Computed values

Si<sub>3</sub>N<sub>4</sub> in the amorphous state, reaction Si-N + HF → Si-F + H-N of one molecule with one Si-N bond, lowest among the bonds of this kind examined
functional: PBE0-D3(BJ) on r²SCAN+rVV10 geometries
remark: barely checked against measurements; a learned potential made the glass; probably about 0.2 eV too low, to judge by coupled cluster on molecules; the molecule may have easier ways to react; the attacked bond doesn't fully break
transition-state energy (relative to the free gas and the empty glass): -0.21 eV

alpha-Al2O3 (R-3c), interstitial Zn
functional: DD-RSH-CAM
remark: a lower state may be missing; the host's gap may be too wide; this method missed its lab check
transition level above valence band (+2/0): 7.95 eV
transition level below conduction band (+2/0): 2.03 eV
transition level above valence band (0/-2): 9.02 eV
transition level below conduction band (0/-2): 0.96 eV
transition level above valence band (-2/-4): 9.31 eV
transition level below conduction band (-2/-4): 0.67 eV

amorphous HfO<sub>2</sub> with 6.7 OH/nm², reaction O-H* + HfCp(NMe2)3 → O-Hf(C5H5)(NMe2)2* + HNMe2 (HfCp(NMe2)3 = (cyclopentadienyl)tris(dimethylamido)hafnium) at a full inhibitor layer of trimethoxy(propyl)silane (bound by Si(nPr)(OMe)3 + H* → SiC5H13O2* + CH4O; 2.5 per nm²), less one molecule per cell,, A = 1.19 nm² per cell
functional: optB88-vdW//r²SCAN+rVV10
remark: not checked against measurements; one patch of a glass that a learned potential made
transition-state energy (relative to the separated reactants): 0.18 eV
activation barrier (from the adsorbed state): 1.51 eV
shift of the transition-state energy by the inhibitor (inhibited less uninhibited surface, each at its best site): 1.91 eV
reaction energy (from the separated reactants to the adsorbed products): -0.61 eV
reaction energy (from the separated reactants to the separated products): -0.58 eV

adsorbed MoBr<sub>2</sub> + adsorbed H → adsorbed MoBr + adsorbed HBr on Si-terminated Mo<sub>3</sub>Si(110)
functional: harmonic transition-state theory on optB88-vdW//rev-vdW-DF2
remark: the same calculation in rev-vdW-DF2 missed its lab check on barriers
log10 of the forward rate constant in s⁻¹ (200 °C, per site at unit coverages): 0.7
log10 of the forward rate constant in s⁻¹ (300 °C, per site at unit coverages): 3.0
log10 of the forward rate constant in s⁻¹ (400 °C, per site at unit coverages): 4.6
log10 of the backward rate constant in s⁻¹ (300 °C, per site at unit coverages): 12.6

β-lithium aluminide (Fd-3m), r2SCAN lattice parameters and atomic positions
functional: r2SCAN meta-GGA
product ρλ of resistivity and mean free path (constant mean free path): 42.2 ×10⁻¹⁶ Ω m²

hydroxylated m-ZrO<sub>2</sub>(-111) slab carrying 4.5 bridging OH per nm², MoO2Cl2 adsorbed on a full inhibitor layer of acetylacetone (enol) (bound by Hacac + OH* → C5H7O2* + H2O; 3.0 per nm²), supercell area 1.33 nm², p<sub>gas</sub> = 10 Pa
functional: transition-state theory on ωB97M-V//r²SCAN+rVV10
remark: not checked against measurements; with estimated vibrations
log10 of the equilibrium fractional coverage by the intact molecule, ignoring reactions (400 °C): -7.5

an isolated pair of neutral Ti and Cd atoms, lowest electronic state found, relative to the separate atoms
functional: scalar-relativistic r²SCAN
remark: not checked against measurements
interaction energy (0.7 Å apart): 573.6 eV
interaction energy (0.8 Å apart): 341.3 eV
interaction energy (0.9 Å apart): 213.3 eV

InGaZnO<sub>4</sub> in the amorphous state, Ga atom (neighbours O at 1.81, 1.83, 1.86 and 1.90 Å; nearest metal Zn at 2.93 Å; 3.64 Å from the defect) at interstitial H (charge +1; as a hydroxyl; nearest metals In at 2.6 Å, In at 2.7 Å, Ga at 3.0 Å, Ga at 3.0 Å and Zn at 3.4 Å)
functional: LAK on r²SCAN geometries
remark: such values missed their lab check; a learned potential made the glass; the sign means little, as η is near 1
quadrupole coupling C_Q of ⁷¹Ga: 13.9 MHz
field-gradient asymmetry η: 0.94

Ru on Ta's site in amorphous TaB2, mean over sites
functional: PBEsol on r²SCAN geometries
remark: not checked against measurements; a learned potential made the glass
substitution energy (against bulk Ru and bulk Ta): 1.37 eV

gaseous AlH2(SiMe3), name: dihydrido(trimethylsilyl)aluminium
functional: ωB97X-D3(BJ)
Al-H distance (center to ligand): 1.596 Å
Al-Si distance: 2.450 Å
H-Al-H angle: 116 degrees
H-Al-Si angle: 122 degrees

slab model of the orthorhombic Pca21 Hf<sub>0.5</sub>Zr<sub>0.5</sub>O<sub>2</sub> (011) surface (free-standing, 8 cation layers), polar axis c, Hf and Zr in alternate planes, at -1.5% biaxial strain, with 1 × (OH⁻ added on the positive face and H⁺ added on the negative face) per 36 Å² cell
functional: one-shot HSE06 on r²SCAN+rVV10 orbitals and geometries
remark: not checked against measurements; sensitive to the arrangement of H; the k-mesh can miss a band edge
electron affinity (from the bulk band edge, polarization's positive face): 2.18 eV
electron affinity (from the bulk band edge, polarization's negative face): 1.26 eV

CHC adsorbed on Rh(211) precovered with 5.6 O per nm², 1.07 nm² cell
functional: optB88-vdW//rev-vdW-DF2
remark: the same calculation in rev-vdW-DF2 missed its lab check on clean surfaces; the search may have missed a lower arrangement of the layer
formation energy (against CH4(g) and H2(g)): 2.20 eV
change in adsorption energy from the clean surface (positive if weaker): 0.60 eV

originally pristine α-quartz SiO<sub>2</sub>(0001) siloxane surface that has adsorbed 3.5 HBr per square nanometer, surface area of 1.44 nm² per cell
functional: r²SCAN+rVV10
remark: a rebuilt layer, which a real surface needn't reach; from a provisional projection
mean ICOHP of the intact back bonds to Si before the modification (lifted surface O bonded to 1 H of the added atoms): -9.14 eV
mean ICOHP of the intact back bonds to Si after the modification (lifted surface O bonded to 1 H of the added atoms): -9.04 eV

isolated As⁰–Pt⁰ atom pair, in the lowest electronic state located
functional: scalar-relativistic r²SCAN
highest occupied orbital energy (0.8 Å apart): -4.87 eV
highest occupied orbital energy (0.9 Å apart): -4.99 eV
highest occupied orbital energy (1 Å apart): -4.97 eV
highest occupied orbital energy (1.1 Å apart): -5.05 eV
highest occupied orbital energy (1.2 Å apart): -4.54 eV
highest occupied orbital energy (1.3 Å apart): -4.40 eV

gaseous ClF, name: chlorine monofluoride
functional: ωB97X-D3(BJ)
Hirshfeld charge on the Cl atom: 0.09 e
Hirshfeld charge on the F atom: -0.09 e

I adlayer on the Al-terminated Al<sub>3</sub>Ti(110) surface, in-plane cell area 1.4 nm²
functional: RPBE//rev-vdW-DF2
remark: not checked against measurements; the surface itself rearranges
mean formation energy per adsorbate (8.6 per nm², against I2(g)): -0.66 eV

aqueous [AuCl(H2O)], linear, singlet
functional: ωB97M-V/SMD//B3LYP-D4 with no outer waters
HOMO energy: -9.771 eV
LUMO energy (may be a diffuse state): 0.602 eV
continuum solvation energy: -81.8 kJ/mol
dipole moment: 10.57 D

wurtzite AlN with Y on 8.33% of the cation sites, with the dopants confined to every second basal plane, stress-free, Al44Y4N48 cell, uniform polarization reversal through the layered hexagonal structure
functional: r2SCAN meta-GGA
spontaneous polarization (half the charge switched along c): 127.3 μC/cm²

cubic RuTi (Pm-3m), γ-line for a rigid shift of 1/2[11-1] on the (112) plane
functional: r2SCAN meta-GGA
slip vector length: 2.655 Å

diamond cubic silicon, point defect W<sub>Si</sub>, charge-state-specific ground-state geometry
functional: HSE06 hybrid DFT
change in formation energy at a hydrostatic volume change of -1.5% (charge 0): 60 meV
change in formation energy at a hydrostatic volume change of +1.5% (charge 0): -59 meV
change in formation energy at -2% biaxial strain in the (001) plane in the most favourable orientation (charge 0): 78 meV
change in formation energy at +2% biaxial strain in the (001) plane in the most favourable orientation (charge 0): -114 meV
change in formation energy at -1% strain under uniaxial stress along [110] in the most favourable orientation (charge 0): 20 meV
change in formation energy at +1% strain under uniaxial stress along [110] in the most favourable orientation (charge 0): -26 meV

Ga(OH)<sub>2</sub>(H<sub>2</sub>O)–PH<sub>2</sub> + H2O (aqueous Ga–P cleavage, GaP cluster model), neat H₂O, hydrolytic route, 4 added explicit H₂O
functional: LC-ωPBE-D3(BJ)/SMD//B3LYP-D4
remark: this method missed its lab check; includes the metal's uptake of water; the metal may hold too few waters
Gibbs energy of the reactant complex relative to the separated reactants (25 °C): -10.4 kJ/mol
Gibbs energy of the first transition state relative to the separated reactants (2 H transfers, 25 °C): 49.8 kJ/mol
Gibbs energy of the intermediate relative to the separated reactants (with the bond whole and no new group other than water on the metal, 25 °C): 7.5 kJ/mol
Gibbs energy of the product complex relative to the separated reactants (25 °C): -14.0 kJ/mol

antipolar Pbca-ZrO<sub>2</sub> with 3.12% of the host cations replaced by germanium, stress-free, Zr<sub>31</sub>GeO<sub>64</sub> SQS supercell, one configuration
functional: r²SCAN+rVV10
volume per cation site: 33.46 Å³

gaseous Zn(SiCl3)Cl
functional: PBE0-D3(BJ)
Zn-Si distance (centre to ligand): 2.323 Å
Zn-Cl distance (centre to ligand): 2.085 Å
intrinsic atomic orbital charge on the central Zn: 1.13 e
Bader charge on the central Zn: 0.72 e

anatase TiO<sub>2</sub> co-doped with 1 La and 1 Sb on Ti sites per 8 formula units, lowest-energy configuration found, relaxed to zero stress, space group P1, parent anatase axes with a ≤ b, single domain at 0 K and constant strain
functional: r²SCAN+rVV10 with PBEsol's Born charges and ε∞
remark: this method missed its lab check; a very soft mode makes the permittivity uncertain along one axis; the cell is polar, so this may be a frozen ferroelectric's response
lowest principal static permittivity: 19.2
middle principal static permittivity: 26.5
highest principal static permittivity: 86.5

heavily doped SiGe (F-43m) with 1.56% substitution of Ge by Al ([Al] = 3.7×10²⁰ cm⁻³), ordered alloy supercell, periodic charge-neutral doping, pristine r2SCAN lattice constants, SOC not included
functional: TASK on r²SCAN geometries
remark: not checked against measurements
band velocity relative to the undoped band's (corrected for the array's band folding, at the Fermi surface): 0.98
spectral weight kept by the unfolded band (at the Fermi surface): 95 %
share of the band on Al (at the Fermi surface): 1.6 %
share of the band on the replaced atom before doping (at the Fermi surface): 1.0 %

the reaction SiHN(C(CH3)(NCH3))(CH3)* → SiN(C(CH3)(NCH3))(CH3)* + H* on Si-terminated IrSi(011) (axes b < a < c)
functional: rev-vdW-DF2
remark: this method missed its lab check
activation barrier from the adsorbed reactant: 0.62 eV

oxygen vacancy in amorphous mixed In–Ga oxide, metal ratio In:Ga = 2:1, N = 180 atoms, sample 5
functional: HSE06 + transition-state theory with r²SCAN prefactors
remark: a learned potential made the glass; not checked against measurements; corrected for the glass's own relaxation
activation energy of the defect's diffusivity (charge +2, 100 to 400 °C): 1.09 eV
log10 of the diffusivity's Arrhenius prefactor in cm²/s (charge +2, 100 to 400 °C): -2.1

the gas-phase reaction CaH2 → CaH + H
functional: a collision-limit estimate on r²SCAN-D4//PBE0-D3(BJ)
remark: not checked against measurements
log10 of an upper bound on the high-pressure rate constant in s⁻¹ (200 °C): -11.7
log10 of an upper bound on the high-pressure rate constant in s⁻¹ (300 °C): -6.9
log10 of an upper bound on the high-pressure rate constant in s⁻¹ (400 °C): -3.6

I⁻ + C<sub>2</sub>F<sub>5</sub>⁺ ion-pair channel of gas-phase C<sub>2</sub>F<sub>5</sub>I under electron impact, parent molecule: pentafluoroiodoethane
functional: r²SCAN-D4//ωB97X-D3(BJ)
remark: not checked against measurements
thermochemical threshold energy at 0 K: 8.41 eV

gas-phase insertion reaction of SiF<sub>2</sub> with NbBr<sub>5</sub> giving Nb(SiBrF<sub>2</sub>)Br<sub>4</sub>
functional: ωB97X-D3(BJ)
reaction entropy at 298 K and 1 bar: -171.0 J/(mol K)
zero-point contribution to the reaction enthalpy: 7.9 kJ/mol

diamond (carbon), point defect Ni<sub>C</sub>, defect charge +1, spin magnetic moment 1 μ<sub>B</sub>
functional: HSE06 hybrid DFT
remark: rough, as its spin state depends on the k-points; rough, as a distortion around the defect is nearly unstable
on-site force constant of Ni (softest direction): 28.3 eV/Å²
on-site force constant of Ni (intermediate direction): 28.3 eV/Å²
on-site force constant of Ni (stiffest direction): 41.7 eV/Å²

the aqueous cleavage of the Si-Si bond of SiH2(OH)-SiH2SiH3 (a cluster model of silicon) by HF, 3 further explicit waters, etchant at 1 mol/L, associative path
functional: ωB97M-V/C-PCM//B3LYP-D4
remark: this method missed its lab check; in ωB97M-V/SMD it lies below a neighboring minimum, so is no barrier from that side
Gibbs energy of the third transition state relative to the separated reactants (H transfer, 25 °C): 60.7 kJ/mol